1. monoclinic Cr5Te8 in C2/m: r2SCAN volume per atom 25.9 Å^3/atom
2. AgHg2InSe4 in I-42m, (001) surface: r2SCAN+rVV10 ionisation energy 5.52 eV
3. K2MnO4 (dipotassium manganate) in Pnma: r2SCAN+U density 2.86 g/cm3, decomposition energy (negative if stable) -5 meV per atom; vs experiment: density 2.8 g/cm³ (296 K)
4. AgPtO2 in P2/m: r2SCAN modulus of elasticity in shear 37 GPa, Young's modulus 101 GPa
5. In2Te in P-3m1: r2SCAN+rVV10 modulus of elasticity in shear 18 GPa, Young's modulus 44 GPa
6. HfZn3Ga3 in R-3m, (10-17) surface: r2SCAN work function Φ 3.94 eV
7. Ag2MgSiSe4 in I-4: r2SCAN+rVV10 magnetic moment per atom 0.00 μB/atom
8. La5Mo4O16 in P1: r2SCAN+DMFT at 600 K, paramagnetic maximum persistent local moment μ_loc (one Cartesian component, paramagnetic DMFT) 2.64 μ_B
9. LaCo2Ga in Pmma: PBEsol density 8.02 g/cm3, decomposition energy (negative if stable) 46 meV per atom, density of states at the Fermi energy 1.39 per eV per atom
10. orthorhombic Sr2Ge in Pnma: HSE06 computed direct band gap 0.81 eV
11. Ru4Ir5 in I4/mmm: derived from the RPA on the volume (on r2SCAN's orbitals) density (RPA) 18.00 g/cm3
12. TlY4S3 in P63/mmc: derived from r2SCAN and from the RPA on formation and cohesion (on r2SCAN's orbitals) random-phase approximation energy of formation relative to the DFT value 0.021 eV atom⁻¹
13. CaLaCoNbO6 in Pc: HSE06 computed energy gap 3.95 eV
14. CrB-type tantalum monoboride, (010) surface: r2SCAN work function Φ 4.82 eV; vs experiment: TaB (Cmcm): work function 2.89 eV
15. NbNiAs2 in Pnma: r2SCAN magnetic moment per atom 0.00 μB/atom
16. Na2BeSe2 in Ibam: r2SCAN E_form -1.16 eV atom⁻¹
17. Na4CrO5 in P1: r2SCAN+U (remark: not an altermagnet) transport spin polarization for the optimal current direction 0.00 %, maximum altermagnetic splitting ΔE_max 0.00 eV, average altermagnetic (AM) splitting of opposite-spin bands 0.000 eV
18. Rb2LiAlH6 in P-3m1, (10-10) surface: r2SCAN ionisation energy 3.39 eV
19. Fe5Cr(PO4)6 in R3: r2SCAN+U bulk modulus K 157 GPa
20. HfCoSi3 in Cmmm, temperature: 300: Boltzmann equation in r2SCAN (remark: without scattering by electrons; metallic, and in good metals electrons carry most of the heat; the lattice part leaves out scattering by electrons, so may be too high) mean κ_lat at T = 300 K obtained by solving the phonon Boltzmann equation with r2SCAN force constants 12.31 W/(m K), worst-direction phonon thermal conductivity kph at 300 K (Boltzmann transport, r2SCAN) 9.37 W/(m K), ratio of κL in the most conductive direction to that in the least conductive at 300 K (Boltzmann transport, r²SCAN) 1.55
21. HgAsP in I212121: r2SCAN density 7.00 g/cm3, decomposition energy (negative if stable) 48 meV per atom, cohesive energy (E_coh) 2.19 eV atom⁻¹, density of states at the Fermi energy 0.09 per eV per atom
22. LiScSe2 in R-3m: r2SCAN modulus of elasticity in shear 33 GPa, Young's modulus 80 GPa
23. BaTi6O13 (barium hexatitanate) in P-1: r2SCAN+U computed energy gap 3.24 eV
24. CuInSnSe4 in I-4: HSE06, with r2SCAN's spin-orbit correction computed energy gap of the cell's light-absorbing material 1.20 eV; vs experiment: CuInSnSe4 (tetragonal): band gap 0.71 eV